r2SCAN+rVV10 on r2SCAN geometries predicts that one impact of a neutral 50 eV Ar atom on Si(100)-(2×1), with one F on each dimer atom (incident along the normal, on a line that passes 1.28 Å from F 1.5 Å above the top and 1.26 Å from Si at the top, slab at 0 K, at the moment of the greatest force on the projectile) (remark: not checked against measurements; one trajectory, not a mean) has an E_pot relative to the resting slab plus the isolated projectile of 19.45 eV.
r2SCAN+rVV10 on r2SCAN geometries gives one impact of a neutral 15 eV Ar atom on amorphous SiO2 covered with Si-CH3 at 4.1 per 100 Å² (normally incident, offset 0.1 Å from the centre of the widest interatomic gap at the top, straight-line path 1.83 Å from one O 1.7 Å below the top and 1.53 Å from a second O 2.5 Å below the top, Ts = 0 K, at maximum projectile force) (remark: not checked against measurements; one trajectory, not a mean; a learned potential made the glass) an E_pot relative to the resting slab plus the isolated projectile of 7.01 eV.
PBEsol on r2SCAN geometries gives one impact of a neutral 25 eV C atom on bare monoclinic HfO2(-111) (incident along the normal, on a line that passes 0.80 Å from O 1.2 Å below the top and 1.59 Å from Hf 1.2 Å below the top, slab at 0 K, at the moment of the greatest force on the projectile) (remark: not checked against measurements; one trajectory, not a mean) an E_pot relative to the resting slab plus the isolated projectile of 8.12 eV.
r²SCAN gives one impact of a neutral 25 eV Cl atom on reconstructed β-Si3N4(0001) without any termination (at normal incidence, lateral offsets 1.78 Å from N (0.8 Å down from the top) and 0.46 Å from Si (1.9 Å down from the top), surface at 0 K, at F_max on the projectile) (remark: not checked against measurements; one trajectory, not a mean) an E_pot relative to the resting slab plus the isolated projectile of 13.72 eV.